NiAs-type CrAs was studied in LDA (VWN), where its N(E) within ~0.2 eV of EF equals 0.714 states/eV per atom, its Fermi velocity averaged over the Fermi surface equals 3.117 10⁵ m/s, its electron spin polarization in an energy window around EF equals 18.60 % and its largest single-site spin moment (m_max) equals 2.040 μ_B. In the lab, CrAs (MnP type, Pnma) shows an ordered moment of 1.7 μB (for Cr, double-helical magnetic order).